First-principles data

O diffusion along the coincidence interface of Cu(111) with Al-terminated wurtzite AlN(0001), domain-matched at 13:9 surface unit cells, 13.9° twist, AlN carrying strains of -2.2% and -2.2% by RPBE (remark: the same calculation in r2SCAN missed its lab check; an idealized interface) → relative stability of substitutional O (energy above the lowest-energy O state there) 0.57 eV, energy of O in the interstitial position above its ground-state configuration there 0.00 eV
O diffusion along the coincidence interface of Ru(0001) with Ti-terminated TiN(111), matched at 16:13 surface cells, rotated by 13.9°, TiN strained by 0.3% and 0.3% by PBEsol (remark: the same calculation in r2SCAN missed its lab check; an idealized interface) → relative stability of substitutional O (energy above the lowest-energy O state there) 1.52 eV, energy of O in the interstitial position above its ground-state configuration there 0.00 eV